First-principles data

| compound | symmetry | method | result |
|---|---|---|---|
| Hf₂ZnAl | Amm2, orthorhombic | DFT (r2SCAN) | absolute value of the nuclear quadrupole coupling constant of aluminum 7.98 MHz; highest ν_NQR(Al) 2.39 MHz |
| NaCeCuTe₃ | Cmcm, orthorhombic | r²SCAN+rVV10 | absolute value of the nuclear quadrupole coupling constant of copper 1.64 MHz; highest ν_NQR(Cu) 0.857 MHz |
| BaCaAg2Zn2 | P-3m1 | DFT (r2SCAN) | absolute value of the nuclear quadrupole coupling constant of calcium 0.851 MHz; highest ν_NQR(Ca) 0.182 MHz; Ag-site Vzz 6.11 ×10²¹ V/m²; asymmetry parameter η of the Ag EFG tensor 0.00; Zn-site Vzz 4.99 ×10²¹ V/m²; asymmetry parameter η of the Zn EFG tensor 0.00 |
| ScNbC | Pmmn | DFT (r2SCAN) | absolute value of the nuclear quadrupole coupling constant of niobium 87.9 MHz; highest ν_NQR(Nb) 14.6 MHz; C-site Vzz -0.50 ×10²¹ V/m²; asymmetry parameter η of the C EFG tensor 0.52 |